NH2 adsorbed on fluorinated bixbyite Y2O3(111), with 9.3 F per nm², coverage 0.52 per nm², intact by r2SCAN+rVV10 (remark: one of several forms of this termination) -> net atoms-in-molecules (Bader) charge on the adsorbate 0.05 e, vacuum energy level shift on adsorption -0.45 eV, absolute net spin population of the adsorbate from Hirshfeld analysis 0.94 μB
CHC adsorbed on Rh(211) precovered with 19.7 O per nm², 1.07 nm² cell by rev-vdW-DF2 (remark: the surface itself rearranges; the layer rearranges into a higher form than its reference, and a lower one may exist; an adsorbed state may be short-lived; may include a further rebuilding of the surface) -> net QTAIM charge on the adsorbate -0.25 e, work function change upon adsorption, ΔΦ -0.12 eV, harmonic ν_max of the adsorbate 3002 cm-1